Simulation summary

Task: estimate the r2SCAN+D3(BJ) result for sulfurous anhydride (SO2) (P2_12_12_1, No. 19) (applied [001]–[010] shear of +4.5%).
Answer: energy difference ΔE with respect to the unstrained lattice 0.989 meV per atom and shear stress 0.406 GPa